Computed values

## RhCl(PF₃)₂* + Al* → Rh(PF₃)₂* + AlCl* on Rh(211) predosed to 5.6 Al per nm², slab area 1.78 × 10⁻¹⁴ cm² per cell
r²SCAN+rVV10//rev-vdW-DF2 results
remark: the same calculation in rev-vdW-DF2 missed its lab check on clean surfaces' barriers; an adsorbed state may be short-lived; it may split as it lands; the slab's lower magnetic state isn't used
activation barrier from the separately adsorbed reactants: 0.03 eV